{"formula": "CsLiOsCl6", "sg": "P312", "xc": "r2SCAN+rVV10", "first-neighbor distance r(Os–Cl) [angstrom]": 2.34, "first-neighbor distance r(Li–Cl) [angstrom]": 2.51, "first-neighbor distance r(Cs–Cl) [angstrom]": 3.41}
{"formula": "CaNi2Ga5", "sg": "Immm, No. 71", "xc": "r2SCAN", "first-neighbor distance r(Ni–Ga) [angstrom]": 2.27, "first-neighbor distance r(Ca–Ni) [angstrom]": 3.22}
{"formula": "C6H8AuCl5N4", "sg": "C2/c, No. 15", "xc": "r2SCAN+rVV10", "first-neighbor distance r(N–H) [angstrom]": 1.03, "first-neighbor distance r(C–H) [angstrom]": 1.08, "shortest C–C bond length [angstrom]": 1.39, "first-neighbor distance r(H–Cl) [angstrom]": 2.10, "first-neighbor distance r(Au–Cl) [angstrom]": 2.31}
{"formula": "Hf5AgSn3", "sg": "P63/mcm, No. 193", "xc": "r2SCAN", "first-neighbor distance r(Hf–Ag) [angstrom]": 2.86, "first-neighbor distance r(Hf–Sn) [angstrom]": 2.92, "shortest Hf–Hf bond length [angstrom]": 2.93}
{"formula": "DyAuAl", "sg": "Pnma", "xc": "r2SCAN", "first-neighbor distance r(Au–Al) [angstrom]": 2.61, "first-neighbor distance r(Dy–Au) [angstrom]": 3.02}
{"formula": "C13H18N2O2S", "sg": "P-1, No. 2", "xc": "r2SCAN+rVV10", "first-neighbor distance r(H–N) [angstrom]": 1.02, "first-neighbor distance r(C–H) [angstrom]": 1.08, "first-neighbor distance r(C–N) [angstrom]": 1.28, "shortest C–C bond length [angstrom]": 1.39, "first-neighbor distance r(O–S) [angstrom]": 1.43}
{"formula": "Mn5Fe(PO4)6", "sg": "P1", "xc": "r2SCAN+U", "first-neighbor distance r(P–O) [angstrom]": 1.50, "first-neighbor distance r(Mn–O) [angstrom]": 1.83, "first-neighbor distance r(Fe–O) [angstrom]": 1.92}
{"formula": "Ca2ErUO6", "sg": "R3, No. 146", "xc": "r2SCAN+U", "first-neighbor distance r(U–O) [angstrom]": 2.15, "first-neighbor distance r(Er–O) [angstrom]": 2.21, "first-neighbor distance r(Ca–O) [angstrom]": 2.32}
{"formula": "C12H16CaN12O16Rb2", "sg": "C2/m, No. 12", "xc": "r2SCAN+rVV10", "first-neighbor distance r(O–H) [angstrom]": 0.98, "first-neighbor distance r(N–H) [angstrom]": 1.03, "first-neighbor distance r(C–O) [angstrom]": 1.22, "first-neighbor distance r(C–N) [angstrom]": 1.35, "first-neighbor distance r(Ca–O) [angstrom]": 2.36, "first-neighbor distance r(Rb–O) [angstrom]": 2.90}
{"formula": "AgRuCl6", "sg": "R-3, No. 148", "xc": "r2SCAN", "first-neighbor distance r(Ru–Cl) [angstrom]": 2.31, "first-neighbor distance r(Ag–Cl) [angstrom]": 2.67}
{"formula": "Sr2MgBi2", "sg": "Cmc21, No. 36", "xc": "r2SCAN+rVV10", "first-neighbor distance r(Mg–Bi) [angstrom]": 2.90, "first-neighbor distance r(Sr–Bi) [angstrom]": 3.32}
{"formula": "HfCo6Al5", "sg": "Cmmm, No. 65", "xc": "r2SCAN", "first-neighbor distance r(Co–Al) [angstrom]": 2.47, "first-neighbor distance r(Hf–Co) [angstrom]": 2.55}
{"formula": "V4O7F5", "sg": "P1, No. 1", "xc": "r2SCAN+U", "first-neighbor distance r(V–O) [angstrom]": 1.61, "first-neighbor distance r(V–F) [angstrom]": 1.86}
{"formula": "Li3YBr4Cl2", "sg": "C2, No. 5", "xc": "r2SCAN+rVV10", "first-neighbor distance r(Li–Cl) [angstrom]": 2.54, "first-neighbor distance r(Y–Cl) [angstrom]": 2.65, "first-neighbor distance r(Li–Br) [angstrom]": 2.67}
{"formula": "Mg6Pt2Ag", "sg": "P-3m1", "xc": "r2SCAN", "first-neighbor distance r(Mg–Ag) [angstrom]": 2.63, "first-neighbor distance r(Mg–Pt) [angstrom]": 2.71}
{"formula": "Pt5Zn2Ga", "sg": "Pbam", "xc": "r2SCAN", "first-neighbor distance r(Pt–Ga) [angstrom]": 2.56, "first-neighbor distance r(Pt–Zn) [angstrom]": 2.65}
{"formula": "Ni2HTeO6", "sg": "P1, No. 1", "xc": "r2SCAN+U", "first-neighbor distance r(H–O) [angstrom]": 0.98, "first-neighbor distance r(Te–O) [angstrom]": 1.87, "first-neighbor distance r(Ni–O) [angstrom]": 1.89}
{"formula": "V3Mo2", "sg": "R-3m, No. 166", "xc": "r2SCAN", "first-neighbor distance r(V–Mo) [angstrom]": 2.59}
{"formula": "BaSr3Nb4O12", "sg": "P4/mmm, No. 123", "xc": "r2SCAN", "first-neighbor distance r(Nb–O) [angstrom]": 2.01, "first-neighbor distance r(Sr–O) [angstrom]": 2.83, "first-neighbor distance r(Ba–O) [angstrom]": 2.87}
{"formula": "double perovskite Sr2CrOsO6", "sg": "R-3, No. 148", "xc": "r2SCAN+U", "first-neighbor distance r(Os–O) [angstrom]": 1.96, "first-neighbor distance r(Cr–O) [angstrom]": 1.97, "first-neighbor distance r(Sr–O) [angstrom]": 2.58}
{"formula": "SrCaIr2", "sg": "Amm2, No. 38", "xc": "r2SCAN", "shortest Ir–Ir bond length [angstrom]": 2.39, "first-neighbor distance r(Ca–Ir) [angstrom]": 2.94, "first-neighbor distance r(Sr–Ir) [angstrom]": 3.02}
{"formula": "K3CePu2Se6", "sg": "C2/m", "xc": "r2SCAN+rVV10", "first-neighbor distance r(Pu–Se) [angstrom]": 2.94, "first-neighbor distance r(Ce–Se) [angstrom]": 2.98, "first-neighbor distance r(K–Se) [angstrom]": 3.28}
{"formula": "Y2NiPtAl4", "sg": "Amm2, No. 38", "xc": "r2SCAN", "first-neighbor distance r(Ni–Al) [angstrom]": 2.44, "first-neighbor distance r(Pt–Al) [angstrom]": 2.54, "first-neighbor distance r(Y–Ni) [angstrom]": 2.84, "first-neighbor distance r(Y–Pt) [angstrom]": 2.89}
{"formula": "Ba8PdAu2", "sg": "C2/m", "xc": "r2SCAN", "first-neighbor distance r(Ba–Pd) [angstrom]": 3.14, "first-neighbor distance r(Ba–Au) [angstrom]": 3.29}